First-principles data

Crystal; Symmetry; Case; Method; Remark; Surface energy [J/m^2]; experiment
B20 cobalt monosilicide(001) surface; P2_13; 11.0 Å thick film; MS2; doubtful: it includes the strain energy of another functional's geometry; 2.30; -
tantalum mononitride(10-10) surface; P-62m; 12.1 Å thick film; revPBE; doubtful: it includes the strain energy of another functional's geometry; 2.52; -
wurtzite cadmium selenide(11-20) surface; -; 4.3 Å thick film; GGA-PBEsol; -; 0.27; -
Mn2AlAs; P21; (100) surface, 14.1 Å film; GGA-PBE; -; 1.36; -
ScYAlN3; P3m1; (11-20) surface, 9.5 Å film; LDA; -; 2.25; -
NbO4Ti(010) surface; Cmmm; 10.2 Å thick film; CHGNet 0.3.0 (machine-learned potential); -; 0.37; -
Ge5STe4(010) surface; Cm; 6.1 Å thick film; GGA-PBE; doubtful: it includes the strain energy of another functional's geometry; 0.30; -
hexagonal close-packed nickel(10-10) surface; -; 6.4 Å thick film; PET-OMat-S (machine-learned potential); -; 2.06; Ni (Fm-3m): mean surface energy 2.28 J/m² (solid-vapor surface)
Rb2Pd3Se4; Fddd; (010) surface, 8.3 Å film; GGA-PBEsol; -; 0.78; -
cerium monosulfide(110) surface; Fm-3m; 11.9 Å thick film; MACE-MPA-0 (machine-learned potential); -; 1.09; -
alpha-cobalt(0001) surface; P6_3/mmc; 11.9 Å thick film; EAM (force field); -; 2.31; Co (β (HCP), P63/mmc): mean surface energy 2.1 J/m²
aluminum nitride(10-10) surface; -; 5.4 Å thick film; PBE+D3(BJ); doubtful: it includes the strain energy of another functional's geometry; 2.44; -
CdHgSe2(11-20) surface; P3m1; 4.3 Å thick film; PET-OMAD-S (machine-learned potential); -; 0.21; -
Al2Ga2PtZn(010) surface; R3m; 8.4 Å thick film; GGA-PBEsol; -; 1.17; -
C2HfNb(110) surface; P4/mmm; 4.6 Å thick film; GGA-PBE; -; 1.70; -
Bi2GaIn(11-20) surface; P3m1; 4.7 Å thick film; PET-OMAD-S (machine-learned potential); -; 0.29; -
PdSn4(001) surface; Ccce; 9.8 Å thick film; GGA-PBEsol; doubtful: it includes the strain energy of another functional's geometry; 0.79; -
Ce2O6Zr(10-10) surface; P-3m1; 6.5 Å thick film; PET-OMat-S (machine-learned potential); -; 1.12; -
AsO6PbSb(11-20) surface; P312; 7.8 Å thick film; r²SCAN; doubtful: it includes the strain energy of another functional's geometry; 0.98; -
AsNbPTa(010) surface; Imm2; 6.8 Å thick film; GGA-PBE; doubtful: it includes the strain energy of another functional's geometry; 2.41; -
hcp Rh; P63/mmc; (0001) surface, 6.6 Å film; PET-MAD-S 1.6 (machine-learned potential); -; 2.35; -
α-quartz silicon dioxide(0001) surface; -; 5.5 Å thick film; r²SCAN; doubtful: it includes the strain energy of another functional's geometry; 2.55; SiO2 (quartz, P3121): mean surface energy 0.78 J/m² (powder)
MgNa2Sn(10-10) surface; P6_3/mmc; 4.3 Å thick film; GGA-PBE; -; 0.51; -
C3Mo2W(11-20) surface; P-6m2; 7.2 Å thick film; r²SCAN; -; 3.70; -